Simulation summary

Compound & System & Method & Remark & TS energy vs. gas-phase reactant [eV] \\
\hline
elementary step (CH3)2NNH2* → CH3N(CH2)NH2* + H* on CH2CHCHCH2-covered Ru(0001) with 2.0 preadsorbed CH2CHCHCH2 per nm² & 1.02 nm² cell & r2SCAN+rVV10//rev-vdW-DF2 & the same calculation in rev-vdW-DF2 missed its lab check on clean surfaces' barriers; any barrier to entering the layer is left out & -0.81 \\